DFT results

GeSiC (Ima2, #46), at 9 GPa by r2SCAN+D3(BJ) -> near-Fermi-level density of states (DOS, window half-width ≈ 0.2 eV) 0.329 states/eV per atom
yttrium germanide (YGe3) (Cmcm, #63), at 8 GPa by DFT-HSE06 -> near-Fermi-level density of states (DOS, window half-width ≈ 0.2 eV) 0.271 states/eV per atom
Cu2Ni3Sn2 (Cm) by r2SCAN+SOC -> near-Fermi-level density of states (DOS, window half-width ≈ 0.2 eV) 0.617 states/eV per atom
intermetallic SmAgPb (P63mc, #186) by DFT-PBEsol (remark: doubtful: the run may have ended in a false, metastable or unconverged electronic or spin state) -> near-Fermi-level density of states (DOS, window half-width ≈ 0.2 eV) 3.865 states/eV per atom, spin polarisation near the Fermi level 86.74 %
hafnium aluminum nitride (Hf3AlN) (Cmcm, #63) by r2SCAN+SOC -> near-Fermi-level density of states (DOS, window half-width ≈ 0.2 eV) 0.456 states/eV per atom
intermetallic RhInCu2 (Pmm2, #25), on the lattice of RhAgCu2 by r2SCAN+SOC -> near-Fermi-level density of states (DOS, window half-width ≈ 0.2 eV) 0.443 states/eV per atom
intermetallic Ti2PdNi3Al2 (P3m1, #156), -1% uniaxial strain along [1-100] by DFT-r2SCAN -> near-Fermi-level density of states (DOS, window half-width ≈ 0.2 eV) 0.657 states/eV per atom, energy difference ΔE with respect to the unstrained lattice 0.978 meV per atom, tension-positive uniaxial stress -2.051 GPa
indium aluminum antimonide (In2AlSb3) (I4/mmm, #139), +3% uniaxial strain along [110], other dimensions held by OFR2 -> near-Fermi-level density of states (DOS, window half-width ≈ 0.2 eV) 0.621 states/eV per atom
cobalt copper arsenide (CoCuAs) (F-43m, #216) by DFT-PBEsol -> near-Fermi-level density of states (DOS, window half-width ≈ 0.2 eV) 0.871 states/eV per atom, average vF 4.300 10⁵ m/s, shear modulus (VRH average) 32.51 GPa, Young's modulus (Voigt–Reuss–Hill average) 91.23 GPa, elastic stiffness c11 180.2 GPa, elastic stiffness c12 145.2 GPa
Hf4C2AsSe (P-6m2), -2.25% biaxial strain in the (0001) plane by TPSS -> near-Fermi-level density of states (DOS, window half-width ≈ 0.2 eV) 0.286 states/eV per atom
PtNi3S6 (R3) by DFT-r2SCAN -> near-Fermi-level density of states (DOS, window half-width ≈ 0.2 eV) 0.565 states/eV per atom
aluminum selenide (AlSe2) (P-3m1, #164) by OFR2 -> near-Fermi-level density of states (DOS, window half-width ≈ 0.2 eV) 0.675 states/eV per atom, average vF 5.112 10⁵ m/s
intermetallic YAuPb (P63/mmc, #194), on the lattice of YCuPb by rev-vdW-DF2 -> near-Fermi-level density of states (DOS, window half-width ≈ 0.2 eV) 0.484 states/eV per atom
intermetallic Sr2Zn4Ga3Sn (P-4m2, #115), at 4 GPa by TPSS -> near-Fermi-level density of states (DOS, window half-width ≈ 0.2 eV) 0.326 states/eV per atom
intermetallic Ir5Ga3 (Cmmm, #65), on the lattice of Co5Ga3 by DFT-r2SCAN -> near-Fermi-level density of states (DOS, window half-width ≈ 0.2 eV) 0.483 states/eV per atom
hexagonal TiB2 by TM -> near-Fermi-level density of states (DOS, window half-width ≈ 0.2 eV) 0.136 states/eV per atom
intermetallic Ti5MoCo4 (P4/mmm, #123) by DFT-r2SCAN -> near-Fermi-level density of states (DOS, window half-width ≈ 0.2 eV) 0.988 states/eV per atom
intermetallic TiPd (P4/nmm, #129), on the lattice of TiAu by optB86b-vdW -> near-Fermi-level density of states (DOS, window half-width ≈ 0.2 eV) 1.159 states/eV per atom, average vF 2.509 10⁵ m/s
Nb4SiC5 (R3m, #160) by LAK -> near-Fermi-level density of states (DOS, window half-width ≈ 0.2 eV) 0.593 states/eV per atom
intermetallic Sr4CaZn (P4/mmm, #123), -1.2% biaxial strain in the (001) plane by DFT-HSE06 -> near-Fermi-level density of states (DOS, window half-width ≈ 0.2 eV) 0.985 states/eV per atom, energy difference ΔE with respect to the unstrained lattice 1.032 meV per atom, mean in-plane stress σ∥ (positive = tensile) -0.328 GPa
YbNi2As2 (I4/mmm), +1% biaxial strain in the (100) plane by DFT-r2SCAN (remark: doubtful: the average over energy may be far from the value at the Fermi level itself, and can even change the other way) -> near-Fermi-level density of states (DOS, window half-width ≈ 0.2 eV) 0.865 states/eV per atom
intermetallic CaLa2CoBi (Imma, #74), -0.5% biaxial strain in the (001) plane by DFT-PBEsol -> near-Fermi-level density of states (DOS, window half-width ≈ 0.2 eV) 0.662 states/eV per atom, energy difference ΔE with respect to the unstrained lattice 0.464 meV per atom, mean in-plane stress σ∥ (positive = tensile) -0.535 GPa
scandium platinum antimonide (ScPt5Sb) (P4/mmm, #123), +1.2% uniaxial strain along [100] by LAK -> near-Fermi-level density of states (DOS, window half-width ≈ 0.2 eV) 0.154 states/eV per atom
molybdenum iron boride (MoFe2B4) (Immm, #71), -2% biaxial strain in the (001) plane by DFT-PBEsol -> near-Fermi-level density of states (DOS, window half-width ≈ 0.2 eV) 0.521 states/eV per atom, spin polarisation near the Fermi level -60.82 %, maximum spin magnetic moment on a single atom 0.723 μB, energy difference ΔE with respect to the unstrained lattice 13.69 meV per atom, mean in-plane stress σ∥ (positive = tensile) -13.84 GPa